Computed values

TaPtS₃Se in P3m1 / rVV10 / DOS within ~0.2 eV of E_F: 0.383 states/eV per atom / Hill shear modulus: 28.19 GPa / Young's modulus E in the Hill approximation: 70.57 GPa / C11: 151.9 GPa / C12: 42.65 GPa / C13: 21.70 GPa